Simulation summary

We ran r2SCAN+U on TiICl2 (P-1) and found that its volumetric mass density is 3.23 g/cc and its E_hull (compound itself excluded from the hull) is 4 meV per atom. We ran r2SCAN on perovskite DyMnO3 (remark: 4f moments left out) and found that its largest local moment is 3.23 Bohr magnetons, its saturation magnetic polarisation J_s is 0.00 T and its E(lowest non-FM order) − E(FM) is -6 meV per magnetic atom. We ran AFQMC on cohesion (with the RPA's size correction) on Ca3SbN (Pm-3m) and found that its AFQMC atomization energy per atom is 3.82 eV atom⁻¹ and its fraction of the cohesive energy due to electron correlation is 44 %. When CuCrF6 (P312) is calculated with r2SCAN+U, the volumetric mass density is 4.53 g/cc and the E_hull (compound itself excluded from the hull) is 28 meV per atom. We ran r2SCAN on Rb2Fe5O9 (P-3m1) and found that its computed E_g is 0.00 eV. We ran r2SCAN on Li2Ag5F12 (Pnnn) and found that its heat of formation is -1.67 eV atom⁻¹. When CsCrTe2 (R-3m) is calculated with r2SCAN+rVV10, the magnetic moment is 0.00 μ_B/atom. When RbAuUNTe (P4/nmm) is calculated with r2SCAN (remark: the magnetic order is undecided), the magnetic moment is 0.00 μ_B/atom. When CsNa3Th2F12 (R3) is calculated with r2SCAN, the magnetic moment is 0.00 μ_B/atom. We ran r2SCAN+rVV10 on Ni(NH3)2Cl2 (Cm) and found that its E(lowest non-FM order) − E(FM) is -80.3 meV per magnetic atom. We ran r2SCAN on Ti5W3B4N4 (Pmm2) and found that its computed E_g is 0.00 eV. We ran PBE on KTaN2 (Pna21) and found that its magnetic moment is 0.00 μ_B/atom. We ran r2SCAN on MnFeBeSi (F-43m) (no spin) and found that its volumetric mass density is 6.30 g/cc, its energy of cohesion is 4.11 eV atom⁻¹ and its DOS(E_F) is 1.32 per eV per atom. We ran r2SCAN on CsLiF2 (Cmcm) and found that its computed lowest direct bandgap is 7.33 eV. We ran r2SCAN+U on FeCr3O6 (R-3) and found that its magnetic moment is 0.00 μ_B/atom. When HfAuAl (R3m) is calculated with r2SCAN, the volumetric mass density is 11.91 g/cc, the energy of cohesion is 5.05 eV atom⁻¹ and the DOS(E_F) is 0.33 per eV per atom.